DFT results

Within r2SCAN meta-GGA, trigonal Y₂O₂Te (P3̄m1) is found to have a magnetic moment of 0.00 μ_B/atom.
Ni16USi7O32 (P-43m) was studied in r2SCAN+U (remark: the magnetic order is undecided), where its magnetic moment equals 0.04 μ_B/atom.
monoclinic InSbS₄ (P2/m) was studied in r2SCAN+rVV10, where its magnetic moment equals 0.00 μ_B/atom.
rhombohedral CrBaF₆ (R3̄m) was studied in HSE06 hybrid DFT (remark: the magnetic order is undecided), where its magnetic moment equals 0.25 μ_B/atom.
Within r2SCAN meta-GGA, hexagonal Nb₃SrO₆ (P6₃/mcm) is found to have a magnetic moment of 0.00 μ_B/atom.
triclinic Sn₈Zn₈Cu₁₅LiOTe₇Se₂₄ (P1) was studied in HSEsol, where its magnetic moment equals 0.00 μ_B/atom.
ScZrAsP (P4/nmm) was studied in r2SCAN+rVV10, where its magnetic moment equals 0.00 μ_B/atom.
Within r2SCANh, cubic Mo₂K₆O₉ (Fm3̄m) is found to have a magnetic moment of 0.00 μ_B/atom.
Within r2SCAN meta-GGA, Sr3LaAlNb4SiO14 (P21) is found to have a magnetic moment of 0.00 μ_B/atom.
rhombohedral ZrBa₄O₆ (R3̄c) was studied in r2SCAN0, where its magnetic moment equals 0.00 μ_B/atom.
Within r2SCAN meta-GGA, tetragonal AgLiO (I4/mmm) is found to have a magnetic moment of 0.00 μ_B/atom.
Within r2SCAN meta-GGA, orthorhombic SnPdTa₆ (Pmma) is found to have a magnetic moment of 0.00 μ_B/atom.
Within r2SCAN+rVV10, Rh2O3 (R-3c) is found to have a magnetic moment of 0.00 μ_B/atom.
hexagonal ordered Ba₀.₂Sr₀.₈O (P6₃/mmc) was studied in r2SCAN+rVV10, where its magnetic moment equals 0.00 μ_B/atom.
monoclinic V₆CrMg₂O₁₂ (Cc) was studied in HSE06 hybrid DFT, where its magnetic moment equals 0.00 μ_B/atom.
Within r2SCAN meta-GGA, In2Mo4N3 (P-6m2) is found to have a magnetic moment of 0.00 μ_B/atom.
LaNiIn2 (Cmcm) was studied in r2SCAN meta-GGA, where its magnetic moment equals 0.00 μ_B/atom.
Within r2SCAN+rVV10, tetragonal AlGaCaTe₄ (I4̄) is found to have a magnetic moment of 0.00 μ_B/atom.
Within r2SCAN meta-GGA, WRu3 (P63/mmc) is found to have a magnetic moment of 0.00 μ_B/atom.
Tl4RhRu3O14 (Pmna) was studied in r2SCAN meta-GGA (remark: the magnetic order is undecided), where its magnetic moment equals 0.00 μ_B/atom.
Within HSE06 hybrid DFT, monoclinic InMg₄LiS₆ (C2/m) is found to have a magnetic moment of 0.00 μ_B/atom.
orthorhombic CdYKTe₃ (Cmcm) was studied in HSE06 hybrid DFT, where its magnetic moment equals 0.00 μ_B/atom.
Within r2SCAN meta-GGA, rhombohedral In₂ScO₂ (R3̄m) is found to have a magnetic moment of 0.00 μ_B/atom.
Within r2SCAN meta-GGA, monoclinic ScCu₂YS₄ (Pm) is found to have a magnetic moment of 0.00 μ_B/atom.